Computed values

With r²SCAN+rVV10, we obtain for HfCl4 adsorbed on a full inhibitor layer of 1,3-diisopropylimidazol-2-ylidene (bound by IiPr → C9H15N2* + ½ H2; 1.3 per nm²), less one molecule per cell, on clean tungsten (110) surface (lateral cell area: 1.48 nm²) a shortest distance from the molecule's Cl to the surface's W of 2.60 Å, a shortest distance from the molecule's Hf to the surface's W of 2.54 Å, a height of the precursor's Hf above the undisturbed layer's top heavy atom of -1.3 Å and a net Bader charge of the adsorbed molecule of -0.95 e.